First-principles data

r2SCAN predicts that the 20 non-hydroxyl O atoms (those within 4 Å of the defect) at an O vacancy holding two H (charge +2; as one H on metal and a hydroxyl; the missing O was bonded to 2 Ga and 1 Zn; nearest metals Ga at 1.8 Å, Ga at 1.9 Å, Zn at 3.2 Å, Ga at 3.4 Å and Ga at 3.5 Å) in amorphous Ga-Zn-O with Ga:Zn = 2:1 (remark: not checked against measurements; a learned potential made the glass; without the cell's charged background, about 0.2 eV higher per unit of positive charge) has a mean O 1s ΔBE (initial state, same atoms, defective minus defect-free) of 0.22 eV.
r2SCAN gives the 14 O atoms (those within 4 Å of the defect) at an O vacancy holding one H (charge +1; as H on metal; the missing O was bonded to 1 In and 2 Ga; nearest metals Ga at 1.9 Å, Ga at 2.2 Å, In at 2.8 Å, In at 3.4 Å and In at 3.5 Å) in a-In–Ga–Zn–O with cation ratio In:Ga:Zn = 3:1:1 (remark: not checked against measurements; a learned potential made the glass; without the cell's charged background, about 0.2 eV higher per unit of positive charge) a mean O 1s ΔBE (initial state, same atoms, defective minus defect-free) of 0.11 eV.
r2SCAN gives the 12 non-hydroxyl O atoms (those within 4 Å of the defect) at interstitial H (charge +1; as a hydroxyl; nearest metals In at 2.5 Å, In at 2.6 Å, In at 2.8 Å, Ga at 2.9 Å and In at 3.0 Å) in amorphous In-Ga oxide (In:Ga = 2:1) (remark: not checked against measurements; a learned potential made the glass; includes a lasting rearrangement of the glass; without the cell's charged background, about 0.2 eV higher per unit of positive charge) a mean O 1s ΔBE (initial state, same atoms, defective minus defect-free) of 0.02 eV.
r2SCAN gives the 12 O atoms (those within 4 Å of the defect) at an O vacancy (charge 0; the missing O was bonded to 4 Zn; nearest metals Zn at 1.6 Å, Zn at 1.8 Å, Zn at 1.8 Å, Zn at 2.9 Å and Zn at 3.1 Å) in a-In–Ga–Zn–O with cation ratio In:Ga:Zn = 1:3:6 (remark: not checked against measurements; a learned potential made the glass) a mean O 1s ΔBE (initial state, same atoms, defective minus defect-free) of -0.07 eV.
r2SCAN predicts that the 12 non-hydroxyl O atoms (those within 4 Å of the defect) at interstitial H (charge -1; as a hydroxyl; nearest metals In at 2.6 Å, In at 2.7 Å, In at 2.7 Å, In at 3.0 Å and In at 3.1 Å) in amorphous In-Ga-Zn oxide (In:Ga:Zn = 4:1:1) (remark: not checked against measurements; a learned potential made the glass; it may ionize in a larger cell; metals trap two of the electrons, and in HSE06 such forms are almost never as stable as charge +1; without the cell's charged background, about 0.2 eV higher per unit of positive charge) has a mean O 1s ΔBE (initial state, same atoms, defective minus defect-free) of -0.11 eV.
r2SCAN gives the 12 O atoms (those within 4 Å of the defect) at an O vacancy (charge +2; the missing O was bonded to 1 In and 2 Ga; nearest metals Ga at 1.7 Å, Ga at 2.3 Å, In at 2.5 Å, Ga at 3.0 Å and Ga at 3.2 Å) in amorphous In-Ga-O with In:Ga = 1:5 (remark: not checked against measurements; a learned potential made the glass; without the cell's charged background, about 0.2 eV higher per unit of positive charge) a mean O 1s ΔBE (initial state, same atoms, defective minus defect-free) of 0.11 eV.